SrLaCuS3 [#63] was studied in r²SCAN, where its E_f equals -1.95 eV/atom.
GdZn3As3 [#194] was studied in r2SCAN shifted to the HSE06 gap, where its theoretical absorption onset energy minus bandgap equals 0.76 eV, its absorption threshold for vertical transitions at α = 10 μm⁻¹ equals 1.96 eV, its α_dir(589 nm) equals 18 per μm and its theoretical maximum power conversion efficiency of a 0.5 μm thick solar cell from direct absorption equals 11.5 %.
CaNiAs2 [#129] was studied in r²SCAN, where its optical reflectivity R at 450 nm equals 47 %, its optical reflectivity R at 550 nm equals 55 %, its optical reflectivity R at 633 nm equals 64 % and its optical reflectivity R at 650 nm equals 66 %.
Y2InSi [#11] was studied in r²SCAN, where its average Bader volume per Y atom equals 17.9 Å³, its average Bader volume per In atom equals 33.4 Å³ and its average Bader volume per Si atom equals 31.1 Å³.